Crystal, Space group, Method, Energy of formation [eV/atom]
Cs₃Mo₂O₈H, #12, DFT-r2SCAN, -2.1
RbKSiSe₃, #12, r2SCAN+rVV10, -1.1
TlPbPS₄, #11, r2SCAN+rVV10, -0.6
Pt₃Ag₇, #12, DFT-r2SCAN, 0.0